Calculated properties

Calculations on K2VBr2F4 (Fmmm) with r2SCAN+U yield a site moments (V) of 0.78 μB. With r2SCAN, we obtain for Li8LuO6 (No. 148) a site moments (Lu) of 0.12 μB and a site moments (O) of 0.14 μB. With r2SCAN+U+rVV10, we obtain for CoRe2O8 (No. 164) a site moments (Co) of 2.62 μB. With r2SCAN, we obtain for Na6PuO6 (No. 148) a site moments (Pu) of 2.10 μB and a site moments (O) of -0.07 μB. Calculations on TiCoNiAl (No. 216) with r2SCAN yield a site moments (Ti) of 0.07 μB, a site moments (Co) of 1.38 μB and a site moments (Ni) of 0.65 μB. Calculations on Sr2YRhO6 (No. 14) with r2SCAN yield a site moments (Rh) of 0.94 μB. With r2SCAN, we obtain for FeCoNiGa (No. 216) a site moments (Fe) of 3.14 μB, a site moments (Co) of 1.75 μB and a site moments (Ni) of 0.69 μB. Calculations on BiMg30CoO32 (P4/mmm) with r2SCAN+U yield a site moments (Co) of 1.85 μB. Calculations on Ba3InPu2O9 (No. 164) with r2SCAN yield a site moments (Pu) of 3.14 μB. With r2SCAN, we obtain for ZrTi2PtN (No. 123) a site moments (Ti) of 0.05 μB. Calculations on CsMnRhCl6 (No. 149) with r2SCAN+U+rVV10 yield a site moments (Mn) of 4.49 μB. With r2SCAN, we obtain for Sr4GaAl (No. 123) a site moments (Ga) of 0.15 μB and a site moments (Al) of -0.15 μB.